Computed values

Q: What does PBE+D3(BJ) give for N substituting for S in 2H-MoS2 (P63/mmc) (1 in 16)?
A: The calculated energy of the lowest unoccupied state relative to the highest occupied state is 0.000 eV.

Q: What does PBE+rVV10L give for neutral antisite bismuth on the sulfur sublattice (BiS) (site 3 of 3) in Bi$_{4}$S$_{3}$Te$_{3}$ (No. 8) (30 atoms per supercell)?
A: The calculated energy of the lowest unoccupied state relative to the highest occupied state is 0.000 eV.